Computed values

Q: What does RPBE//r2SCAN+rVV10 give for the reaction NH3 → NH2* + H* (dissociative adsorption) on Ta(110) clean surface (in-plane supercell area 1.23 nm²) (remark: r2SCAN+rVV10 missed its lab check on barriers)?
A: The activation barrier relative to the adsorbed state is 0.91 eV, the ETS relative to separated reactants is 0.19 eV and the activation energy of the reverse reaction is 1.90 eV.

Task: estimate the rev-vdW-DF2//r2SCAN+rVV10 result for the etch step (*N)3SiF + HF(g) → (*N)2SiF2 + *NH (HF breaking the Si-N back bond) on amorphous Si3N4 substrate covered with NH2 at 4.3 per nm² and NH at 4.3 per nm² (at the silicon atom that originally has one 1.61 Å Si-F bond and 1.74, 1.74 and 1.75 Å Si-N bonds, losing the 1.75 Å bond, 1.16 nm² per cell) (remark: r2SCAN+rVV10 missed its lab check on barriers; a proton is already shared or passed in the adsorbed state; its edge-sharing tetrahedra may be unusually reactive; one patch of a glass that a learned potential made; one site of one small amorphous model; the surface is metastable, as it has a lower form).
Answer: activation barrier relative to the adsorbed reactants 1.97 eV

Task: estimate the r2SCAN+rVV10 result for the reaction OH* + phenol → OPh* + H2O (surface group's replacement) on hydroxylated In2O3 (bixbyite) (111), 3.4 bridging OH/nm^2 (in-plane supercell area 1.78 nm²) (remark: not checked against measurements; no saddle was found; the barrier from the intact adsorbed state is unknown; the product isn't quite the equation's).
Answer: reaction barrier referenced to the starting point of the path 0.00 eV and overall energy barrier including desorption (largest rise from any state to a later one) 1.25 eV

Task: estimate the r2SCAN+rVV10 result for the reaction SnH3* + H* → SnH2* + H2(g) (elimination from an adsorbed fragment; the group's H leaves with the other site's H) at two bonded surface atoms (Ge-SnH3 and Ge-H) on Si(110) slab with the remaining surface sites capped by H atoms (A_cell = 1.25 nm²) (remark: not checked against measurements).
Answer: activation energy 1.53 eV

Task: estimate the RPBE//r2SCAN+rVV10 result for the etch step (*O)3SiF + HF(g) + NH3(g) → (*O)2SiF2 + *OH + NH3(g) (HF breaking the Si-O back bond, with NH3 as the proton's relay) on a-SiO2 (4.1 F/nm²) (at the silicon atom that originally has one 1.56 Å Si-F bond and 1.61, 1.62 and 1.64 Å Si-O bonds, losing the 1.64 Å bond, 1.45 nm² per cell) (remark: r2SCAN+rVV10 missed its lab check on barriers; one patch of a glass that a learned potential made; one site of one small amorphous model; the surface is metastable, as it has a lower form).
Answer: activation barrier relative to the adsorbed reactants 0.15 eV, TS energy relative to isolated reactants -0.08 eV, Ea,rev (from adsorbed products) 1.52 eV and overall energy barrier (largest increase from any state to a subsequent one, including desorption) 0.37 eV

Q: What does rev-vdW-DF2//r2SCAN+rVV10 give for the reaction CCTBA → CO* + C11H10Co2O5* (dissociative adsorption) on Pt(111) clean surface (in-plane supercell area 1.07 nm²) (remark: r2SCAN+rVV10 missed its lab check on barriers; its electronic state is in doubt)?
A: The activation barrier relative to the adsorbed state is 0.27 eV, the ETS relative to separated reactants is -2.05 eV, the activation energy of the reverse reaction is 0.55 eV and the ΔE‡_overall, largest rise from any state to a subsequent one is 0.27 eV.

Q: What does rev-vdW-DF2//r2SCAN+rVV10 give for the reaction O-H* + O-La(C5H5)2* → (O)2La(C5H5)* + CpH (later ligand exchange; following O-H* + LaCp3 → O-La(C5H5)2* + CpH; the grafted La is bonded to one O and two OH of the surface) on hydroxylated hexagonal La2O3(0001) (10.0 OH nm⁻²) (in-plane supercell area 1.20 nm²) (remark: r2SCAN+rVV10 missed its lab check on barriers)?
A: The activation barrier is 0.93 eV, the Ea,rev (from adsorbed products) is 0.04 eV and the overall energy barrier including desorption (largest rise from any state to a later one) is 1.49 eV.

Q: What does r2SCAN+rVV10 give for the reaction GaCl3(g) → GaCl2* + Cl* (dissociative adsorption; GaCl2 goes to the Al atom and Cl to the N atom) at two bonded surface atoms (bare Al and bare N) on clean AlN(11-20) (1.07 nm² cell) (remark: this method missed its lab check on barriers)?
A: The energy barrier relative to the adsorbed reactants is 3.05 eV and the TS energy relative to isolated reactants is -0.55 eV.